Simulation summary

AlAg in P4/nmm, tetragonal
functional: PBE
remark: doubtful: it includes the strain energy of another functional's geometry
formation energy per atom: -0.1 eV per atom

NaLaTiSnO6 in P4mm, tetragonal, periodic 1/1 multilayer
functional: SevenNet-l3i5 (machine-learned potential)
formation energy per atom: -2.6 eV per atom

VSnSe4 in P-3m1
functional: PBE+D3(BJ)
formation energy per atom: -0.4 eV per atom

HfTiTa2N4 in P2/m, monoclinic
functional: r2SCAN
formation energy per atom: -1.5 eV per atom

MgZnO2 in P-6m2
functional: PBEsol
formation energy per atom: -2.1 eV per atom

Co4Mn2TiSb in P4/nmm, tetragonal, periodic 2/2 multilayer
functional: PBE
formation energy per atom: -0.2 eV per atom

MoWO6 in P21/m, monoclinic, periodic 2/2 multilayer
functional: LDA
formation energy per atom: -2.4 eV per atom

AgCuNiIn in P4/mmm, tetragonal, periodic 1/1 multilayer
functional: PBEsol
remark: doubtful: it includes the strain energy of another functional's geometry
formation energy per atom: 0.0 eV per atom

K4BrClI2 in P21/m, monoclinic, periodic 2/2 multilayer
functional: PET-OMAD-S+D3(BJ) (machine-learned potential)
formation energy per atom: -1.9 eV per atom

Be4IBr6Cl in Pm, monoclinic, periodic 1/1 multilayer
functional: LDA
remark: doubtful: it includes the strain energy of another functional's geometry
formation energy per atom: -1.3 eV per atom

Sn2GeSiO8 in Cmmm, orthorhombic
functional: PBEsol
formation energy per atom: -2.0 eV per atom

Ni2SnBi in P-6m2, hexagonal, periodic 3/3 multilayer
functional: r2SCAN
formation energy per atom: -0.1 eV per atom